Task: estimate the a mean-field microkinetic model on rev-vdW-DF2 (worse than guessing on published processes) result for thermal ALD of CoSi2 on Si-terminated CoSi2(111) from Co(acac)3, then SiH3N(CH3)2 (doses: 10 Pa for 2 s then 100 Pa for 10 s, with 5 s purges, acac: acetylacetonate) (remark: this model missed its lab check; growth from the precursor alone may be false; the model has no sink for the precursor's carbon, so any that stays limits growth; no growth of CoSi2, with solid C favoured; that may be false, as this functional puts deposition too far uphill).
Answer: net Co growth per cycle (200 °C) 0.00 atoms/nm², net Si growth per cycle (200 °C) 0.00 atoms/nm², net Co growth per cycle (300 °C) 0.00 atoms/nm² and net Si growth per cycle (300 °C) 0.00 atoms/nm²

Task: estimate the a mean-field microkinetic model on rev-vdW-DF2 (worse than guessing on published processes) result for thermal ALD of CoSi on Co/Si-terminated CoSi(100) from CoCl2, then SiH3CH3 (doses: 10 Pa for 2 s then 100 Pa for 10 s, with 5 s purges) (remark: this model missed its lab check; growth from the precursor alone may be false; some by-products' volatility is assumed; saturation is unsure, as dense layers rebuild the surface; self-limited growth, off the film's composition, with solid C favoured; growth may be false, as a reactant would probably just condense).
Answer: net Co growth per cycle (200 °C) 6.0 atoms/nm² and net Si growth per cycle (200 °C) 12 atoms/nm²